Calculations on a nitrogen substitutional on oxygen in Ba$_{2}$ZnO$_{3}$ (C2/c, monoclinic) (4e (0, 0.41, 0.25)) with r2SCAN with HSE06 band edges yield a number of unpaired electrons per defect of charge +1 of 2, a number of unpaired electrons per defect of charge 0 of 1 and a number of unpaired electrons per defect of charge -1 of 0.00.

With r2SCAN+rVV10 with HSE06 band edges, we obtain for tellurium on the germanium site in rhombohedral germanium telluride (remark: further charges may be stable) a number of unpaired electrons per defect of charge +2 of 0.00, a number of unpaired electrons per defect of charge +1 of 1 and a number of unpaired electrons per defect of charge 0 of 0.00.

With r2SCAN with HSE06 band edges, we obtain for sulfur on the gallium site in Cu$_{2}$GaBS$_{4}$ (I$\bar{4}$, tetragonal) (remark: further charges may be stable) a number of unpaired electrons per defect of charge 0 of 1, a number of unpaired electrons per defect of charge -1 of 0.00, a number of unpaired electrons per defect of charge -2 of 1 and a number of unpaired electrons per defect of charge -3 of 0.00.

With r2SCAN with HSE06 band edges, we obtain for Bi on Si's site in beta-Si3N4 (P63/m) a number of unpaired electrons per defect of charge +1 of 0.00, a number of unpaired electrons per defect of charge 0 of 1, a number of unpaired electrons per defect of charge -1 of 0.00, a number of unpaired electrons per defect of charge -2 of 1 and a number of unpaired electrons per defect of charge -3 of 0.00.

With r2SCAN with HSE06 band edges, we obtain for Ge on Al's site in kyanite-type Al2GeO5 (P-1) (site 2i at 0.04 0.32 0.3) a number of unpaired electrons per defect of charge +1 of 0.00, a number of unpaired electrons per defect of charge 0 of 1 and a number of unpaired electrons per defect of charge -1 of 0.00.

With r2SCAN with HSE06 band edges, we obtain for a fluorine substitutional on oxygen in Mg$_{2}$Ge$_{3}$O$_{8}$ (C2/m, monoclinic) (8j site at (0.11, 0.23, 0.87)) a number of unpaired electrons per defect of charge +1 of 0.00, a number of unpaired electrons per defect of charge 0 of 1 and a number of unpaired electrons per defect of charge -1 of 0.00.

With r2SCAN with HSE06 band edges, we obtain for Zn on Si's site in Zn2SiO4 (I-42d) (remark: further charges may be stable) a number of unpaired electrons per defect of charge 0 of 2, a number of unpaired electrons per defect of charge -1 of 1 and a number of unpaired electrons per defect of charge -2 of 0.00.

Calculations on a germanium substitutional on arsenic in lithium hexafluoroarsenate (R$\bar{3}$, rhombohedral) with r2SCAN with HSE06 band edges (remark: further charges may be stable) yield a number of unpaired electrons per defect of charge 0 of 1 and a number of unpaired electrons per defect of charge -1 of 0.00.